Computed values

compound	space group	case	method	remark	result
amorphous-phase Al2O3, θ(F) = 7.2 nm⁻²	-	reaction Al* + 3 F* + 2 Si(CH3)3(OCH3)(g) → Al vacancy + AlF(OCH3)2(g) + 2 SiF(CH3)3(g) at a top Al atom (originally bonded to 2 O and 2 F), 1.11 nm² surface cell	r2SCAN+rVV10	this method missed its lab check on which materials etch; one patch of a glass that a learned potential made; the surface is metastable, as it has a lower form	overall energy of reaction per atom etched 3.24 eV
Σ5 (210)[001] symmetric tilt CSL boundary in L1₂ Al3Sc with Al substituted by Cl	-	solute concentration at the boundary of 1 atom/1.12 nm²	DFT-PBEsol	not checked against measurements	E_seg at the most stable segregation site, relative to a substitutional site in bulk Al3Sc (negative if bound) -1.29 eV
otherwise H-covered Ge(110)	-	reaction GeH4(g) → GeH3* + H* (dissociative adsorption) at two bonded surface atoms (bare Ge and bare Ge), 1.36 nm² cell	r2SCAN+rVV10	-	ΔE_ZPE of the intrinsic activation barrier (adsorbed state → TS) -0.03 eV; zero-point correction to ETS, with the separated reactants as the zero of energy -0.01 eV; zero-point vibrational contribution to ΔE_ads in the pre-reaction state 0.02 eV; ZPE correction to the reaction energy, separated reactants → product 0.04 eV
baddeleyite-type HfO2	-	iron interstitial (Fe_i), charge -1, spin 1/2, about C1 symmetry, nucleus: Hf with 7 O at 2.05 to 2.30 Å and 1 Fe at 2.62 Å, 2.62 Å from the atom with the most spin	DFT-HSE06	hardly checked against measurements for such a metal; the orbital term is left out, and may be large; the isotropic part lacks core polarization	smallest-magnitude principal value of the ¹⁷⁷Hf hyperfine tensor -17.9 MHz; ¹⁷⁷Hf HFC principal value Aii (second largest in magnitude) -20.5 MHz; hafnium-177 hyperfine interaction tensor eigenvalue farthest from zero -29.2 MHz
reaction Ta((CH3)3CN)(N(CH3)2)2* → Ta(N(CH3)2)2* + (CH3)3CN* on N-terminated ε-TaN(10-11)	-	-	rev-vdW-DF2	this method missed its lab check; the saddle has no imaginary mode on a rigid slab	activation energy from the adsorbed reactant 1.03 eV
amorphous SiO2 surface bearing 4.1 OH groups per nm²	-	reaction [CHO2]* + HfCp(NMe2)3 → NMe2* + [CHO2]Hf(C5H5)(NMe2)2 (HfCp(NMe2)3 = (cyclopentadienyl)tris(dimethylamido)hafnium) at a full inhibitor layer of HCOOH (bound by HCOOH + OH* → CHO2* + H2O; 4.1 per nm²), 1.45 nm² supercell	optB88-vdW//r2SCAN+rVV10	not checked against measurements; one patch of a glass that a learned potential made; the slab has a lower form	ETS relative to the separated reactants 0.60 eV; barrier height measured from the adsorbed state 1.49 eV; final-state energy with products adsorbed, relative to reactants at infinite separation -0.45 eV; ΔE, separated reactants → separated products -0.68 eV
CH3C(CH)C(CH2)(CH3)O(ads) → CH3C(C)C(CH2)(CH3)O(ads) + H(ads) on the Ru(0001) surface	-	-	rev-vdW-DF2	-	breaking C-H bond distance at the TS 1.52 Å; imaginary frequency of the transition state (magnitude, rigid slab) 766 cm-1; total net Bader charge of the adsorbed species in the TS geometry -1.15 e; zero-point vibrational energy correction to the forward reaction barrier -0.09 eV
gaseous CBr2	-	name: dibromomethylene	ωB97X-D3(BJ)	-	ZPE 0.096 eV
gallium zinc oxide (amorphous, 1 Ga per 1 Zn)	-	O atom (bonded to 3 Ga; 3.19 Å from the defect) at an O vacancy holding two H (charge +2; as one H on metal and a hydroxyl; the missing O was bonded to 2 Ga and 1 Zn; nearest metals Ga at 1.7 Å, Ga at 2.1 Å, Zn at 2.2 Å, Zn at 3.3 Å and Zn at 3.5 Å)	DFT-r2SCAN	not checked against measurements; a learned potential made the glass; without the cell's charged background, about 0.2 eV higher per unit of positive charge; with the core hole its sign may differ	initial-state O 1s core-level binding energy shift relative to the O average in the defect-free film 0.22 eV; initial-state O 1s core-level shift (CLS) from the same atom's binding energy in the pristine structure -0.04 eV
isolated Li⁰–Fe⁰ atom pair	-	lowest potential curve found, separated-atom asymptote set to zero	scalar-relativistic ωB97M-V	not checked against measurements	pair interaction energy at an interatomic distance of 0.7 Å 62.41 eV; pair interaction energy at an interatomic distance of 0.8 Å 36.98 eV; pair interaction energy at an interatomic distance of 0.9 Å 22.24 eV; pair interaction energy at an interatomic distance of 1 Å 13.92 eV; pair interaction energy at an interatomic distance of 1.1 Å 8.950 eV; pair interaction energy at an interatomic distance of 1.2 Å 5.841 eV
monoclinic Ga2O3	-	sulfur–hydrogen complex (S_O–H_i), charge +1, on the O site with 3 Ga at 1.84 to 1.94 Å, atom: O with 1 H at 0.98 Å and 3 Ga at 1.96 to 2.17 Å, 1.0 Å from the defect	DFT-r2SCAN	-	ground-state partial charge on oxygen from Bader analysis -1.30 e; defect-induced change in the Bader charge on oxygen 0.00 e
polar orthorhombic (Pca21) HfO2 with Al on 6.25% of the cation sites and compensating vacancies on 1.56% of the O sites	-	(001)-oriented film at -3% biaxial strain, single Hf30Al2O63 special quasirandom structure	r2SCAN+rVV10	not checked against measurements	a-axis length 5.066 Å; unit-cell parameter b 4.848 Å; c-axis length 5.129 Å
amorphous 2:1:2 indium-gallium-zinc oxide	-	In atom (bonded to 6 O; 2.74 Å from the defect) at interstitial H (charge -1; as a hydroxyl; nearest metals In at 2.6 Å, Zn at 2.7 Å, In at 2.7 Å, In at 2.7 Å and In at 2.8 Å)	HSE06 on r2SCAN geometries	such values missed their lab check, which had only other elements; a learned potential made the glass; it may ionize in a larger cell; metals trap two of the electrons, and in HSE06 such forms are almost never as stable as charge +1; includes a lasting rearrangement of the glass	¹¹⁵In quadrupolar coupling constant C_Q -202 MHz
Ti-substituted Pca2₁ Hf0.5Zr0.5O2, 6.25% of cation sites	-	(111) film, εxx = εyy = -2%, single SQS cell (Hf15Zr15Ti2O64), lowest unconstrained switching pathway found, 32 f.u. switched	r2SCAN+rVV10	-	transition-state volume per cation 32.66 Å³; computed electronic band gap (at the transition state) 3.50 eV
orthorhombic Ni5Al3	Cmmm	oxygen interstitial (O_i), in the setting with a < b	RPBE + defect scattering theory	not checked against measurements	direction-averaged residual resistivity per atomic percent in the dilute limit 22.3 μΩ cm per at.%
diamond cubic Si	Fd-3m	He migration by the interstitial mechanism, path: the lowest for long-range travel, charge 0	DFT-HSE06	-	Em 0.73 eV
2H-WS2	P63/mmc	N on S's site next to interstitial H, 2H polytype, at the measured lattice, charge 0, atom: S with 3 W at 2.40 to 2.42 Å, 3.1 Å from the defect	DFT-r2SCAN	-	ground-state partial charge on sulfur from Bader analysis -0.70 e; defect-induced change in the Bader charge on sulfur -0.01 e
indium gallium oxide (amorphous, 1 In per 5 Ga)	-	Ga atom (bonded to 5 O at 1.85 to 2.08 Å), no defects, quench #2	DFT-r2SCAN	such values missed their lab check; a learned potential made the glass	⁷¹Ga C_Q -12.4 MHz; electric field gradient asymmetry parameter 0.51
Mo	Im-3m	-	DFT-r2SCAN	not checked against measurements	Se,closed/SFS (area ratio, closed electron pockets to total Fermi surface) 50 %; closed hole pocket share of the Fermi surface area 50 %
reaction Ni(cyclo[CCHCHCHCH])(CH2CHCH2)* → Ni(CH2CHCH2)* + cyclo[CCHCHCHCH]* on Ni-terminated δ-Ni2Si(100) (axes b < a < c)	-	-	harmonic transition-state theory on r2SCAN+rVV10//rev-vdW-DF2	the same calculation in rev-vdW-DF2 missed its lab check on barriers	log10 of the forward rate coefficient in s⁻¹ at 200 °C 7.8; log10 of the forward rate coefficient in s⁻¹ at 300 °C 8.7; log10 of the forward rate coefficient in s⁻¹ at 400 °C 9.3; log10 of the backward rate constant in site⁻¹ s⁻¹ at 300 °C and unit coverages 11.5
zinc blende AlN with Hf on 12.5% of the cation sites and compensating vacancies on 4.17% of the cation sites	-	stress-free, one quasi-random Al40Hf6N48 cell	r2SCAN+rVV10	not checked against measurements	total energy difference with respect to the wurtzite phase 89.2 meV per formula unit
clean Si(001)-(2×1)	-	reaction AsH2C(CH3)3(g) → AsHC(CH3)3* + H* (dissociative adsorption) at neighbouring atoms of two dimers in one row (bare Ge and bare Ge), 2.36 nm² surface cell	transition-state theory on HSE06-D3(BJ)//r2SCAN+rVV10	r2SCAN+rVV10 missed its lab check on barriers; the path was followed in a higher electronic state	log10(k/s⁻¹) from the adsorbed state at 400 °C 8.0; log10(k/s⁻¹) from the adsorbed state at 600 °C 9.1; log10(k/s⁻¹) from the adsorbed state at 800 °C 9.8; log10(k/s⁻¹) from the adsorbed state at 1000 °C 10.3
Al(CH3)3* on Al-terminated θ-CuAl2(001) precovered by CH3* at 4.1 nm⁻²	-	surface cell area 1.46 nm²	r2SCAN+rVV10//rev-vdW-DF2	the same calculation in rev-vdW-DF2 missed its lab check on clean surfaces; the surface itself rearranges	adsorption energy E_ads (negative = bound) -1.19 eV; ΔΔE_ads vs. clean surface (positive = weaker binding) -0.05 eV
wurtzite BeO	P6_3mc	beryllium-site phosphorus (P_Be)	G₀W₀@r2SCAN + r2SCAN relaxation energies	an unsure finite-size correction; the host's gap may be too narrow; not converged with the cell's size; not checked against measurements	transition level (+3/+1) above Ev 5.40 eV; triple acceptor level (-2/-3) above Ev 8.08 eV
the gas-phase dissociative electron attachment e⁻ + Mn(iPr-amd) → Mn + iPr-amd⁻	-	iPr-amd: N,N'-diisopropylacetamidinato	ωB97M-V//ωB97X-D3(BJ)	not checked against measurements	thermodynamic threshold (T = 0 K) 0.65 eV
monoclinic InGaZnO4	P2/m	gallium monovacancy (V_Ga), Ga and Zn ordered in rows, charge 0, spin 1/2, about C1 symmetry, nucleus: In with 6 O at 2.13 to 2.22 Å, 4.74 Å from the atom with the most spin	PBEsol on HSE06 geometries	the state is in doubt; the sign means little, as η is near 1	¹¹⁵In nuclear quadrupole coupling constant 144 MHz
amorphous In-Ga-Zn oxide (In:Ga:Zn = 3:1:2)	-	O atom (bonded to 1 In, 1 Ga and 1 Zn; 3.56 Å from the defect) at interstitial H (charge +1; as a hydroxyl; nearest metals In at 2.6 Å, In at 2.7 Å, In at 2.7 Å, Zn at 2.9 Å and Ga at 3.0 Å)	DFT-r2SCAN	such values missed their lab check; a learned potential made the glass; the structure isn't a minimum in HSE06	¹⁷O QCC (C_Q) 3.93 MHz; electric field gradient asymmetry parameter 0.58
C on B's site beside P on N's site in free-standing monolayer h-BN	-	-	r2SCAN+rVV10	depends on the cell's size; a lower bound, as the guest's own compounds aren't counted; not checked against measurements	formation energy when neutral (B-rich, with C from graphite and P from black P) 4.88 eV; formation energy when neutral (N-rich, with C from graphite and P from black P) 4.88 eV
gaseous RuO3F	-	name: fluorotrioxoruthenium	PBE0-D3(BJ)//ωB97X-D3(BJ)	not checked against measurements	vertical EA 3.06 eV; adiabatic electron affinity 3.54 eV
the gas-phase dissociative electron attachment e⁻ + NiHCl → NiH + Cl⁻	-	-	B2GP-PLYP-D3(BJ)//ωB97X-D3(BJ)	not checked against measurements; spin-contaminated	thermodynamic threshold (T = 0 K) 0.26 eV
the aqueous cleavage of the In-As bond of In(OH)2(H2O)-AsH2 (a cluster model of InAs) by water (helped by NH3)	-	3 further explicit waters, etchant at 1 mol/L, a path on which the metal first binds the new group	ωB97M-V/C-PCM//B3LYP-D4	this method missed its lab check; in ωB97M-V/SMD it lies below a neighboring minimum, so is no barrier from that side; includes the metal's uptake of water; the metal may hold too few waters	G_rel of the 4th TS (In–As bond-breaking step, 25 °C, separated reactants as reference) 41.5 kJ mol⁻¹
amorphous Ru50Ta50 with one Ru atom replaced by Y	-	mean of the per-site values	RPBE on r2SCAN geometries	not checked against measurements; a learned potential made the glass; only 2 sites gave a value	ΔE_sub, reference: bulk Y, bulk Ru 1.99 eV